Computed values

Q: What does LDA give for Li2O (Fm-3m)?
A: The directionally averaged hole effective mass (harmonic mean) is 1.342 m₀.

Task: estimate the rev-vdW-DF2 result for ordered Sn0.5Ge0.5Se (Pmc21, No. 26) (using the SnGeS2 cell parameters) (remark: doubtful: the gap is so narrow that the bands may be inverted).
Answer: directionally averaged hole effective mass (harmonic mean) 0.247 m₀

Task: estimate the PBEsol result for cadmium metastannate (CdSnO3) (C2/m, No. 12) ((100)-plane biaxial strain: +2.4%) (remark: doubtful).
Answer: directionally averaged hole effective mass (harmonic mean) 2.622 m₀

Task: estimate the PBEsol result for Ti2Pt2GeSi (R3m, No. 160) ((11-20)-plane biaxial strain: +1%).
Answer: directionally averaged hole effective mass (harmonic mean) 0.678 m₀, strain energy E_s 3.031 meV per atom and average in-plane normal stress (+ tensile, − compressive) 2.817 GPa

Task: estimate the PBEsol result for cubic potassium zinc trifluoride (+2% [001] uniaxial strain, lateral dimensions fixed) (remark: doubtful).
Answer: directionally averaged hole effective mass (harmonic mean) 1.100 m₀

Task: estimate the PBEsol result for CaPbZr2O6 (Pmm2, No. 25) (remark: doubtful).
Answer: directionally averaged hole effective mass (harmonic mean) 2.627 m₀

Q: What does PBE give for TiWO5 (Pmm2, No. 25) (using the HfWO5 cell parameters) (remark: doubtful)?
A: The directionally averaged hole effective mass (harmonic mean) is 2.548 m₀.

Q: What does r²SCAN give for WSi2O6 (C222, No. 21) (remark: doubtful)?
A: The directionally averaged hole effective mass (harmonic mean) is 1.371 m₀.

Q: What does LDA give for Cd3ZnTe2Se2 (Cmm2, No. 35) (under uniaxial strain of +0.75% in the [010] direction)?
A: The directionally averaged hole effective mass (harmonic mean) is 0.125 m₀, the strain energy E_s is 0.227 meV per atom and the longitudinal stress in uniaxial tension (+) or compression (−) is 0.386 GPa.

Task: estimate the LDA result for MgCd2ZnS4 (P3m1, No. 156).
Answer: directionally averaged hole effective mass (harmonic mean) 0.447 m₀

Task: estimate the SCAN result for ordered Li3P0.5As0.5 (P-6m2, No. 187) ((10-10)-plane biaxial strain: +3%).
Answer: directionally averaged hole effective mass (harmonic mean) 0.508 m₀, strain energy E_s 7.938 meV per atom and average in-plane normal stress (+ tensile, − compressive) 2.666 GPa

Q: What does PBE give for ordered Hf0.25Ti0.75O2 (Cmmm, No. 65)?
A: The directionally averaged hole effective mass (harmonic mean) is 2.730 m₀.

Q: What does PBE give for GaB2As3 (Imm2, No. 44)?
A: The directionally averaged hole effective mass (harmonic mean) is 0.200 m₀.

Task: estimate the vdW-DF-cx result for PbGeO2 (Cm, No. 8) (remark: doubtful).
Answer: directionally averaged hole effective mass (harmonic mean) 1.988 m₀

Q: What does PBEsol give for ordered Ga0.5Al0.5N (P3m1, No. 156) ((0001)-plane biaxial strain: +1%)?
A: The directionally averaged hole effective mass (harmonic mean) is 0.538 m₀.

Task: estimate the WC result for cubic CaZrO3 (Pm-3m) (remark: doubtful).
Answer: directionally averaged hole effective mass (harmonic mean) 1.237 m₀